Computed values

Crystal  Case  Method  Remark  Thermochemical threshold energy at 0 K [eV]
gas-phase ion-pair formation e⁻ + MoF5(hmds) → MoF4(hmds)⁺ + F⁻ + e⁻  hmds: bis(trimethylsilyl)amido  PBE0-D3(BJ)//ωB97X-D3(BJ)  not checked against measurements  7.46
gas-phase dissociative ionization e⁻ + Y(NH2)(NEtMe)2 → Y(NH2)(NEtMe) + NEtMe⁺ (rearranged) + 2 e⁻  -  ωB97M-V//ωB97X-D3(BJ)  not checked against measurements  8.79
gas-phase dissociative ionization e⁻ + PdCpH → PdH⁺ + Cp + 2 e⁻  -  ωB97M-V//ωB97X-D3(BJ)  not checked against measurements  10.45
gas-phase ion-pair formation e⁻ + TeCl(OtBu) → Te(OtBu)⁺ + Cl⁻ + e⁻  -  CCSD(T)//ωB97X-D3(BJ)  not checked against measurements  7.13
the gas-phase ion-pair formation e⁻ + LaH(iPr)2 → LaH(iPr)⁺ + iPr⁻ + e⁻  -  r2SCAN-D4//ωB97X-D3(BJ)  not checked against measurements  7.68
gas-phase ion-pair formation e⁻ + IrCp(CO)(thf) → IrCp(CO)⁻ + THF⁺ + e⁻  thf: tetrahydrofuran  PBE0-D3(BJ)//ωB97X-D3(BJ)  not checked against measurements  8.58
gas-phase dissociative electron attachment e⁻ + CoCp(NMe3) → Co(NMe3) + Cp⁻  -  ωB97M-V//ωB97X-D3(BJ)  not checked against measurements  1.70
gas-phase ion-pair formation e⁻ + SiMe3(NMe2) → SiMe3⁻ + NMe2⁺ (rearranged) + e⁻  -  ωB97M-V//ωB97X-D3(BJ)  not checked against measurements  8.97
gas-phase ion-pair formation e⁻ + Mo(C2Me2)(CO)5 → Mo(C2Me2)(CO)4⁻ + CO⁺ + e⁻  C2Me2: 2-butyne  PBE0-D3(BJ)//ωB97X-D3(BJ)  not checked against measurements  14.05
gas-phase dissociative electron attachment e⁻ + ZnMe(SiMe3) → Zn(SiMe3)⁻ + CH3  -  CCSD(T)//ωB97X-D3(BJ)  not checked against measurements  2.13
gas-phase dissociative electron attachment e⁻ + VEt3(OH) → VEt2(OH) + C2H5⁻  -  r2SCAN-D4//ωB97X-D3(BJ)  not checked against measurements  2.49
gas-phase ion-pair formation e⁻ + ScEt2(NH2) → ScEt2⁺ (rearranged) + NH2⁻ + e⁻  -  CCSD(T)//ωB97X-D3(BJ)  not checked against measurements  9.13
gas-phase dipolar dissociation SbH2(NiPr2) + e⁻ → SbH2⁻ + NiPr2⁺ (rearranged) + e⁻  -  ωB97M-V//ωB97X-D3(BJ)  not checked against measurements  5.23
ionizing collision of an electron with a free RhCl(CO)3 molecule producing Rh(CO)3 + Cl⁺ + 2e  -  CCSD(T)//ωB97X-D3(BJ)  not checked against measurements  16.61
the gas-phase dissociative electron attachment e⁻ + Nb(SiMe3)F4 → NbF4 + SiMe3⁻  -  PBE0-D3(BJ)//ωB97X-D3(BJ)  not checked against measurements  1.23
the gas-phase dissociative electron attachment e⁻ + CoCp(C4H6) → Co(C4H6) + Cp⁻  ligand: butadiene  B2GP-PLYP-D3(BJ)//ωB97X-D3(BJ)  not checked against measurements; the double hybrid and the other functionals disagree; a ground state's spin is unsure  3.62
the gas-phase ion-pair formation e⁻ + InBr3(NHMe2) → InBr2(NHMe2)⁺ + Br⁻ + e⁻  -  CCSD(T)//ωB97X-D3(BJ)  not checked against measurements  6.87
gas-phase ion-pair formation e⁻ + CoCp(thf) → Co(thf)⁺ + Cp⁻ + e⁻  thf: tetrahydrofuran  r2SCAN-D4//ωB97X-D3(BJ)  not checked against measurements  7.71
gas-phase dissociative ionization e⁻ + LaCl2(NEt2) → LaCl2⁺ + NEt2 + 2 e⁻  -  CCSD(T)//ωB97X-D3(BJ)  not checked against measurements  9.78
gas-phase dissociative ionization e⁻ + Fe(CO)3(thf) → Fe(CO)2(thf)⁺ + CO + 2 e⁻  thf: tetrahydrofuran  PBE0-D3(BJ)//ωB97X-D3(BJ)  not checked against measurements  7.26
gas-phase DI process e⁻ + Sb(CF3)2 → 2e⁻ + Sb(CF3)⁺ + CF3  -  CCSD(T)//ωB97X-D3(BJ)  not checked against measurements  11.21
gas-phase dissociative electron attachment e⁻ + SbCl3(OMe2) → SbCl2(OMe2)⁻ (as loosely held pieces) + Cl  -  r2SCAN-D4//ωB97X-D3(BJ)  not checked against measurements; a ground state's spin is unsure  1.75
gas-phase dissociative ionization e⁻ + AsCl2(OiPr) → AsCl(OiPr)⁺ + Cl + 2 e⁻  -  PBE0-D3(BJ)//ωB97X-D3(BJ)  not checked against measurements  10.94
gas-phase ion-pair formation e⁻ + Pd(NH2)(acac) → Pd(acac)⁺ + NH2⁻ + e⁻  acac: acetylacetonato  PBE0-D3(BJ)//ωB97X-D3(BJ)  not checked against measurements  9.07